We ran r2SCAN+rVV10 on Fe₂Pt₄Ni₃ [C2/m] and found that its D(E) averaged from about 0.4 eV below to about 0.4 eV above EF is 0.762 states/eV per atom, its spin polarisation in the vicinity of the Fermi level is -59.63 % and its maximum site-projected spin moment is 3.374 μB.
We ran vdW-DF-cx on Cs substituting for Ba in BaRhCu2 [R3m] (1 in 8) and found that its D(E) averaged from about 0.4 eV below to about 0.4 eV above EF is 0.555 states/eV per atom.
When LaRuIrAs₂ [I4̄m2] is calculated with r2SCAN+SOC, the D(E) averaged from about 0.4 eV below to about 0.4 eV above EF is 0.499 states/eV per atom.
When a gallium-for-platinum substitution in A15 V₃Pt [Pm3̄n] (1-in-8 replacement) is calculated with r2SCAN+rVV10, the D(E) averaged from about 0.4 eV below to about 0.4 eV above EF is 1.043 states/eV per atom.
When a neutral Al vacancy (8-fold site) in RhCu2Al3 [P-3m1] (36-atom cell) is calculated with HSE, the D(E) averaged from about 0.4 eV below to about 0.4 eV above EF is 0.207 states/eV per atom.
We ran r2SCAN+SOC on As substituting for Si (site 2 of 5) in Si4C [Imm2] (1 in 40) and found that its D(E) averaged from about 0.4 eV below to about 0.4 eV above EF is 0.087 states/eV per atom.
We ran GGA-PBEsol on Co₂Ni₇PtPd₂ [I4mm] and found that its D(E) averaged from about 0.4 eV below to about 0.4 eV above EF is 1.396 states/eV per atom, its spin polarisation in the vicinity of the Fermi level is -56.62 % and its maximum site-projected spin moment is 1.786 μB.
We ran r2SCAN+rVV10 on a neutral Y vacancy (next to 2 Ni and 5 Pt) in Y3Pt2Ni [P21/m] (24-atom cell) and found that its D(E) averaged from about 0.4 eV below to about 0.4 eV above EF is 0.592 states/eV per atom.
We ran optB88-vdW on C substituting for N (site 1 of 4) in ZrTi6N7 [I4/mmm] (14.3% C) and found that its D(E) averaged from about 0.4 eV below to about 0.4 eV above EF is 0.391 states/eV per atom.
When HfTa₂WC₄ [Cm] is calculated with HSE, the D(E) averaged from about 0.4 eV below to about 0.4 eV above EF is 0.256 states/eV per atom.
When SrCaRuCuZn₆ [Cm] is calculated with r2SCAN+SOC, the D(E) averaged from about 0.4 eV below to about 0.4 eV above EF is 0.415 states/eV per atom.
When a neutral missing rhodium atom (4-fold site) in La₂Rh₃GaSi₄ [P4̄m2] (30 atoms/cell) is calculated with GGA-PBEsol, the D(E) averaged from about 0.4 eV below to about 0.4 eV above EF is 0.482 states/eV per atom.
When a silver-for-nickel substitution in Pt₇Ni [Fm3̄m] (1-in-4 replacement) is calculated with r2SCAN+rVV10, the D(E) averaged from about 0.4 eV below to about 0.4 eV above EF is 1.191 states/eV per atom, the spin polarisation in the vicinity of the Fermi level is -21.58 %, the total spin magnetic moment of the cell is 7.749 μB and the maximum site-projected spin moment is 1.142 μB.
When an antimony-for-silicon substitution in Ta₄SiSe₈ [F4̄3m] (1-in-4 replacement) is calculated with r²SCAN, the D(E) averaged from about 0.4 eV below to about 0.4 eV above EF is 0.521 states/eV per atom.
When Ti₄MoAl₃ [P4/mmm] is calculated with BEEF-vdW, the D(E) averaged from about 0.4 eV below to about 0.4 eV above EF is 0.817 states/eV per atom.
When a lead-for-germanium substitution in FeGe₂ [I4/mcm] (1-in-16 replacement) is calculated with LDA, the D(E) averaged from about 0.4 eV below to about 0.4 eV above EF is 0.564 states/eV per atom, the spin polarisation in the vicinity of the Fermi level is -20.65 %, the total spin magnetic moment of the cell is 11.58 μB and the maximum site-projected spin moment is 1.686 μB.
When Sr₃Ga₈ [P1̄] is calculated with r²SCAN, the D(E) averaged from about 0.4 eV below to about 0.4 eV above EF is 0.351 states/eV per atom.
When Ga4AlN2As3 [R3m] is calculated with r²SCAN, the D(E) averaged from about 0.4 eV below to about 0.4 eV above EF is 0.062 states/eV per atom.
We ran GGA-PBEsol on a cobalt-for-ruthenium substitution in La₅Ru₂Au [Fmmm] (1-in-8 replacement) and found that its D(E) averaged from about 0.4 eV below to about 0.4 eV above EF is 0.944 states/eV per atom.
When Ru₄AlGe₅ [Amm2] is calculated with GGA-PBEsol, the D(E) averaged from about 0.4 eV below to about 0.4 eV above EF is 0.685 states/eV per atom, the spin polarisation in the vicinity of the Fermi level is 3.81 % and the maximum site-projected spin moment is 0.304 μB.
We ran BEEF-vdW on a bismuth-for-titanium substitution (site 2 of 2) in Zr₄Ti₃N₇ [P1̄] (1-in-6 replacement) and found that its D(E) averaged from about 0.4 eV below to about 0.4 eV above EF is 0.382 states/eV per atom.
When a neutral hafnium-on-rhodium antisite in Hf₂ZrRh [P4/mmm] (32 atoms/cell) is calculated with GGA-PBEsol, the D(E) averaged from about 0.4 eV below to about 0.4 eV above EF is 1.036 states/eV per atom.
We ran AM05 on a nitrogen-for-sulfur substitution in Pd₃In₂S₂ [R3̄m] (1-in-8 replacement) and found that its D(E) averaged from about 0.4 eV below to about 0.4 eV above EF is 0.427 states/eV per atom.
When a neutral Ge-on-Al antisite in Co2Al2Ge [P-3m1] (30-atom cell) is calculated with HSE, the D(E) averaged from about 0.4 eV below to about 0.4 eV above EF is 0.394 states/eV per atom.